DFT results

At the mBJ level, trigonal tellurium [P3121] (+3% biaxial strain in the (0001) plane) shows a calculated minimum direct band gap of 0.408 eV. Measurements on unstrained Te (P3121) find a band gap of 0.34 eV (crystalline Te).